When Hf2ZnGa [#123] is calculated with GGA-PBEsol, the elastic constant C13 is 100.2 GPa, the elastic constant C33 is 162.1 GPa, the elastic constant C44 is 89.53 GPa, the Drude plasma energy (mean over directions) is 4.527 eV, the Drude plasma energy (in the basal plane) is 5.177 eV and the Drude plasma energy (along c) is 2.808 eV.
We ran B3LYP on AlGaPBi [#9] and found that its calculated band gap is 1.41 eV.